InGaZnO4 (space group P2/m), F on O's site next to N on O's site, with its cations ordered, in its lowest form at each charge
functional: hybrid DFT (HSE06)
remark: the supercell may bias an open shell's anisotropy; not checked against measurements
formation energy change ΔE_form at the VBM for defect charge +1 and a -1.5% hydrostatic change in cell volume: 110 meV
formation energy change ΔE_form at the VBM for defect charge +1 and a +1.5% hydrostatic change in cell volume: -113 meV
formation enthalpy change of the defect in charge state +1 with -2% equibiaxial strain in the (001) plane, Fermi energy at the valence-band edge: -94 meV
formation enthalpy change of the defect in charge state +1 with +2% equibiaxial strain in the (001) plane, Fermi energy at the valence-band edge: 108 meV
change in defect formation energy at -1% strain under uniaxial stress along [100], charge state +1, Fermi level at the VBM: -11 meV
change in defect formation energy at +1% strain under uniaxial stress along [100], charge state +1, Fermi level at the VBM: 12 meV